[r2SCAN+rVV10] α-cristobalite SiO2(101) with a single-silanol density of 4.9 nm⁻², band of the bend of OH bonded to Si (mixed with the motion of the slab's own bonds; Si-O stretch of OH bonded to Si; the lower in wavenumber of 2 such; 2 modes per cell) at the reacting site before the step O-HfCl3* + MeNH2 → O-HfCl2(NHMe)* + HCl (earlier: HfCl4 binds at O-H and loses Cl as HCl), 1.6 nm² cell (remark: not checked against measurements; less sure, as it couples to atoms that were held): out-of-plane IR intensity per cell = 110 km/mol